We ran r2SCAN+rVV10 on a wurtzite-phase Al$_{0.67}$Sc$_{0.33}$N (0001) layer between two grounded Ti-terminated TiN (111) contacts (8 cation planes thick, ordered alloy with zigzag chains of the rarer cation, rock-salt TiN strained to fit the film, single domain, with 1/3 N added for each outermost cation at its top interface, polarized toward the top interface, planes counted from the interface that the polarization points away from) (remark: not checked against measurements; the electrode is strained by up to 5.6%) and found that its electronic density of states D(E$_F$) in cation layer 1 is 0.061 per eV per cation, its electronic density of states D(E$_F$) in cation layer 2 is 0.0070 per eV per cation, its electronic density of states D(E$_F$) in cation layer 3 is 0.00079 per eV per cation, its electronic density of states D(E$_F$) in cation layer 4 is 0.00011 per eV per cation, its electronic density of states D(E$_F$) in cation layer 5 is 0.00014 per eV per cation and its electronic density of states D(E$_F$) in cation layer 6 is 0.00085 per eV per cation. We ran RPBE + transition-state theory with r2SCAN vibrations on a single Ca adatom on the Ca-terminated (100) surface of C15-Al$_2$Ca (lowest-energy termination, no surface reconstruction) (remark: the same calculation in r2SCAN missed its lab check on pure metals' adatoms; this ideal face wouldn't be stable in equilibrium) and found that its log10 of the defect diffusion coefficient in cm²/s at 300 °C along the slower of two orthogonal surface directions is -7.5, its log10 δD (surface mass transport, cm³/s, 100 °C, slower of two perpendicular surface axes, stoichiometric crystal) is -24.8, its log10 δD (surface mass transport, cm³/s, 300 °C, slower of two perpendicular surface axes, stoichiometric crystal) is -19.4 and its log10 δD (surface mass transport, cm³/s, 400 °C, slower of two perpendicular surface axes, stoichiometric crystal) is -17.9. When an O atom (neighbours In at 2.05 Å (which has 5 O), In at 2.06 Å (5 O), In at 2.17 Å (6 O); 2.97 Å from the defect) at an O vacancy (charge +1; the missing O was bonded to 3 In and 1 Ga; nearest metals In at 1.9 Å, Ga at 2.2 Å, In at 2.7 Å, In at 3.4 Å and In at 3.6 Å) in amorphous 2:1:1 indium-gallium-zinc oxide is calculated with r²SCAN (remark: a learned potential made the glass; this form is never the stable one in HSE06), the s-projected atomic spin population (PAW sphere) is 0.007 electrons and the p spin population ρ$_p$ inside the atom's PAW sphere is 0.058 electrons. When vacant O site near the boundary between non-crystalline HfO$_2$ and non-crystalline InGaZnO$_4$ (site in the amorphous InGaZnO$_4$ film, 6.3 Å off interface 1, bonds to 2 gallium and 1 indium) is calculated with HISS (remark: one site in one model; a nearby site is lower; a lower state of another sort isn't counted; includes a wider rearrangement of the stack; not converged with the cell's size; a lower structure may be missing; the same calculation in HSE06 missed its lab check), the Hubbard U of the defect level, U_eff, with q = +1 as the middle charge state is -1.67 eV. When an interstitial silver atom in 4H-SiC (P6$_3$mc, No. 186) (net spin moment: 1 μB for charge +2, 0 μB for charge +1, metastable defect configuration for charge +1) is calculated with HSE06, the charge-state transition level (+/2+) referenced to the VBM is 0.56 eV and the charge-state transition level (+/2+) under the CBM is 2.58 eV. We ran ωB97M(2)//PBE0-D3(BJ) on the gas-phase reaction SiPhCl3 → SiCl3 + Ph (remark: not checked against measurements) and found that its DH_298 (bond dissociation enthalpy) is 438.0 kJ mol⁻¹. When the reaction O-H* + AlMe3 → O-AlMe2* + CH4 (first ligand exchange) on α-cristobalite SiO$_2$(101) with 4.9 Q3 silanols (single Si-OH) per nm² (surface supercell of 1.63 nm²) is calculated with r2SCAN+rVV10 (remark: not checked against measurements), the E$_{ads}$ before reaction (negative = bound) is -1.11 eV, the reaction energy from separated reactants to separated products is -2.47 eV, the reaction energy from separated reactants to separated products, best site found is -2.74 eV, the ΔE$_{rxn}$ from the separated reactants to the adsorbed products, prior to desorption is -2.63 eV and the desorption energy E$_{des}$ (gaseous product) is 0.16 eV. When a Mo atom (in Cl3H3MoN2; bonded to N and 3 Cl, and to N of the surface) of the adsorbed product of the step N-MoCl4* + N2H4 → N-MoCl3(NHNH2)* + HCl (earlier: MoCl5 binds at N-H and loses Cl as HCl) on β-Si$_3$N$_4$ (0001) with surface densities of 6.0 nm⁻² for NH$_2$ and 6.0 nm⁻² for NH (adsorption density 0.67 nm⁻²) is calculated with HSE06 ΔSCF on r2SCAN+rVV10 geometries (remark: its lab check passed, but had no case like this; its calibration, in a metal, may not carry over; the product may have lower forms; about the mean of a spin-split line; functionals disagree widely; less sure for a transition metal in a compound), the E$_B$(Mo 3d5/2) (adsorbate-free surface E$_{vac}$ = 0, calibrated to one experimental line) is 234.59 eV. When the P21/c monoclinic phase of Hf$_{0.5}$Zr$_{0.5}$O$_2$ with Yb dopants at 6.25% of cation sites and charge-neutralizing O vacancies at 1.56% of sites (zero stress, one Hf$_{15}$Zr$_{15}$Yb$_2$O$_{63}$ special quasirandom structure (SQS)) is calculated with r2SCAN+rVV10, the mean Born dynamical charge of Yb is 3.80 e, the mean Born dynamical charge of Hf is 5.14 e, the mean Born dynamical charge of Zr is 5.23 e and the mean Born dynamical charge of O is -2.59 e. We ran scalar-relativistic LDA on a neutral S atom interacting with a neutral Te atom in vacuum (collision treated classically, repulsive wall only, lowest state found, as a function of relative translational energy) (remark: not checked against measurements) and found that its diffusion cross section at 100 eV is 4.38 Å², its diffusion cross section at 300 eV is 2.60 Å² and its diffusion cross section at 1000 eV is 1.34 Å². When an O vacancy with added H near the interface of amorphous HfO2 on amorphous InGa3Zn2O8 (0.7 Å into the amorphous InGa3Zn2O8 from interface 2) is calculated with HISS (remark: one site in one model; a lower structure may be missing; not checked against measurements), the dissociation energy for release of a free H atom, E$_F$ = E$_{CBM}$ of a-InGa$_3$Zn$_2$O$_8$ is 2.54 eV. When gaseous SiCl(OH) (name: chloro(hydroxo)silicon) is calculated with ωB97M-V//ωB97X-D3(BJ), the Si 3p contribution to the orbital occupied by the extra electron at the optimized anion geometry is 84 %, the O 2p contribution to the orbital occupied by the extra electron at the optimized anion geometry is 7 %, the Cl 3p contribution to the orbital occupied by the extra electron at the optimized anion geometry is 5 %, the proportion of the added electron's orbital lying outside the occupied shells of the free atoms at the optimized anion geometry is 4 % and the root-mean-square orbital radius r$_{rms}$ of the excess electron (relaxed anion) is 2.1 angstrom.